crystal & symmetry & case & theory & ΔH$_{f}$ [eV atom⁻¹] \\
\hline
Sn$_{2}$O(CN$_{2}$) & Pccn, #56 & - & r²SCAN+rVV10 & -0.4 \\
Ni15Zn4Al & P4/mmm & - & r2SCAN & -0.2 \\
ZrSI & Cmcm, #63 & - & r²SCAN+rVV10 & -1.5 \\
Zr$_{8}$Ge$_{7}$SiO$_{32}$ & I$\bar{4}$, #82 & - & HSE06 & -2.7 \\
Ti3N2 & P-3m1 & - & r2SCAN & -1.6 \\
BiAuO$_{2}$ & P2$_{1}$/m, #11 & - & r2SCAN & -0.8 \\
Y$_{2}$Hf$_{2}$O$_{7}$ & Imm2, #44 & no spin & r2SCAN & -3.8 \\
tetragonal Pd2 Si2 U1 & I4/mmm & - & r2SCAN & -0.7 \\
La$_{4}$Pd$_{3}$Cu & Pmm2, #25 & - & r2SCAN & -0.7 \\
Y$_{15}$MoPt$_{16}$P$_{16}$ & Fmm2, #42 & - & r2SCAN & -1.4 \\
Li$_{8}$Nb$_{2}$O$_{9}$ & P$\bar{1}$, #2 & - & HSE06 & -2.4 \\
Sc$_{2}$Ni$_{2}$Si & Immm, #71 & - & PBEsol & -0.8 \\
RbMg$_{4}$As$_{2}$P & P4/mmm, #123 & - & r²SCAN+rVV10 & -0.8 \\
La2Pt7Al12 & P-6 & - & r2SCAN & -1.1 \\
Pt$_{2}$Ge & I4/mmm, #139 & - & r2SCAN & -0.4 \\
Ti2NbC & C2/m & - & r2SCAN & -0.5 \\